1. (010) BaCaCdAs2 surface (space group Cmc2_1), film thickness 8.8 Å: GW (G0W0@PBEsol) calculated bandgap 1.3 eV
2. Au3Sn2Sb, (110) thin film, film thickness ~13 Å, plane indexed on the ordered lattice, In replacing the outermost Sn atoms: MS-B86bl calculated bandgap 0.0 eV